First-principles data

compound  space group  system  method  remark  result
periclase (magnesia)  -  (Hᵢ–Va_Mg) defect complex, most stable geometry for each charge state  HSEsol  not checked against measurements  relaxation volume of the defect with charge +1, electron chemical potential at the VBM 2.3 Å^3; relaxation volume of the defect with charge +1, electron chemical potential at the CBM 12.4 Å^3
α-Al2O3  R-3c  vacancy of O next to interstitial H, in its lowest form at each charge  HSE06  not checked against measurements  relaxation volume of the defect with charge -1, electron chemical potential at the VBM 4.6 Å^3; relaxation volume of the defect with charge -1, electron chemical potential at the CBM -3.6 Å^3; dE_f/dε_∥ ((001) biaxial strain, tension positive, charge state -1, EF = E_VBM) -285 meV/%; strain derivative of the defect formation energy for uniaxial stress along [100] (tensile strain positive), charge state -1, EF at the VBM, minimum over defect orientations -160 meV/%; maximum strain derivative of the defect formation energy over orientations, uniaxial tension along [100], charge state -1, Fermi level at the VBM -15 meV/%
β-gallia  No. 12  point defect Bi_Ga, most stable geometry for each charge state  HSE06  not checked against measurements  relaxation volume of the defect with charge +1, electron chemical potential at the VBM 13.7 Å^3; relaxation volume of the defect with charge +1, electron chemical potential at the CBM 21.1 Å^3
monoclinic hafnium dioxide  -  point defect Mg_Hf, most stable geometry for each charge state  r2SCAN  not checked against measurements  defect relaxation volume for q = 0 0.4 Å^3; slope of the defect formation energy versus biaxial strain in the (001) plane (tensile positive) for charge state 0 15 meV/%; dE_f/dε (uniaxial stress ∥ [100], tensile ε > 0, q = 0) -37 meV/%
3C-silicon carbide  -  point defect Cr_Si, most stable geometry for each charge state  HSE06  not checked against measurements  defect relaxation volume for q = 0 2.8 Å^3; slope of the defect formation energy versus biaxial strain in the (001) plane (tensile positive) for charge state 0 -55 meV/%; dE_f/dε (uniaxial stress ∥ [110], tensile ε > 0, q = 0) -29 meV/%
diamond cubic silicon  -  (Nᵢ–C_Si) defect complex, most stable geometry for each charge state  r2SCAN  -  defect relaxation volume for q = 0 -20.2 Å^3; (dE_f/dε_∥)_min over orientations, (001) biaxial strain, tension positive, q = 0 63 meV/%; largest (most positive or least negative) strain derivative of the formation energy among defect orientations, (001) biaxial tension, q = 0 338 meV/%; minimum ∂E_form/∂ε over orientations, uniaxial tension along [110] with lateral relaxation, charge state 0 14 meV/%; dE_f/dε for uniaxial stress ∥ [110] (ε > 0 in tension, q = 0, max. over orientations) 221 meV/%
bixbyite indium sesquioxide  No. 206  (Oᵢ–Si_In) defect complex, most stable geometry for each charge state  r2SCAN  not checked against measurements  relaxation volume of the defect with charge +2, electron chemical potential at the VBM -3.0 Å^3; relaxation volume of the defect with charge +2, electron chemical potential at the CBM 7.8 Å^3
zinc-blende SiGe  No. 216  (Fᵢ–Va_Ge) defect complex, ordered phase of the alloy, minimum-energy defect configuration at each q  r2SCAN  not checked against measurements  relaxation volume of the defect with charge -2, electron chemical potential at the VBM -2.7 Å^3; relaxation volume of the defect with charge -2, electron chemical potential at the CBM 2.9 Å^3; minimum dE_f/dε over defect orientations for biaxial tensile strain in the (001) plane, q = -2, EF at the VBM 11 meV/%; largest (most positive) strain derivative of the formation energy among defect orientations, (001) biaxial tension, charge state -2, Fermi level at the valence band maximum 22 meV/%; strain derivative of the defect formation energy for uniaxial stress along [110] (tensile strain positive), charge state -2, EF at the VBM, minimum over defect orientations -31 meV/%; maximum strain derivative of the defect formation energy over orientations, uniaxial tension along [110], charge state -2, Fermi level at the VBM 53 meV/%
fcc elemental silver  -  point defect Cr_Ag  r2SCAN  the same calculation in PBEsol missed its lab check  trace of the relaxation volume tensor -0.6 Å^3; slope of the defect formation energy versus biaxial strain in the (111) plane (tensile positive) 5 meV/%; strain derivative of the defect formation energy under uniaxial tension along [100] 1 meV/%
tetragonal pentatungsten trisilicide (W₅Si₃)  No. 140  point defect Cᵢ  r2SCAN  -  relaxation volume in a 192-site supercell 6.3 Å^3; shortest defect–Si distance 1.89 angstrom; QTAIM charge of the C defect atom -2.40 e
C54 titanium disilicide  -  (Va_Ti–Nb_Ti) defect complex, at the global minimum of its migration energy profile  RPBE  a rival form or path lies close; not checked against measurements  trace of the relaxation volume tensor -2.3 Å^3
wurtzite zinc(II) oxide  -  point defect C_O, most stable geometry for each charge state  HSE06  not checked against measurements  relaxation volume of the defect with charge -1, electron chemical potential at the VBM 3.0 Å^3; relaxation volume of the defect with charge -1, electron chemical potential at the CBM 0.4 Å^3; dE_f/dε_∥ ((001) biaxial strain, tension positive, charge state -1, EF = E_VBM) -23 meV/%; strain derivative of the defect formation energy for uniaxial stress along [100] (tensile strain positive), charge state -1, EF at the VBM, minimum over defect orientations -28 meV/%; maximum strain derivative of the defect formation energy over orientations, uniaxial tension along [100], charge state -1, Fermi level at the VBM 4 meV/%
hexagonal lanthanum(III) oxide  -  point defect Nᵢ, at the global minimum of its migration energy profile  PBEsol  not checked against measurements  relaxation volume of the defect with charge +3, electron chemical potential at the VBM 17.0 Å^3; relaxation volume of the defect with charge +3, electron chemical potential at the CBM 18.0 Å^3
PtSi  Pnma  off-center H on Si's site  PBEsol  the crystal distorts easily, so it may depend on the cell  relaxation volume in a 192-site supercell -5.1 Å^3; shortest defect–Pt distance 1.77 angstrom; distance of the H defect atom from the centre of its site 1.00 angstrom; QTAIM charge of the H defect atom -0.02 e
B2 nickel monoaluminide  No. 221  point defect Mo_Al  r2SCAN  not checked against measurements  trace of the relaxation volume tensor 4.7 Å^3; slope of the defect formation energy versus biaxial strain in the (001) plane (tensile positive) -38 meV/%; strain derivative of the defect formation energy under uniaxial tension along [100] -11 meV/%
sinoite (disilicon dinitride oxide)  -  (Hᵢ–F_O) defect complex, most stable geometry for each charge state  HSE06  not checked against measurements  relaxation volume of the defect with charge -2, electron chemical potential at the VBM 2.6 Å^3; relaxation volume of the defect with charge -2, electron chemical potential at the CBM -15.9 Å^3; dE_f/dε_∥ ((001) biaxial strain, tension positive, charge state -2, EF = E_VBM) 19 meV/%; dE_f/dε (uniaxial stress ∥ [100], tensile ε > 0, q = -2, EF = E_VBM) 4 meV/%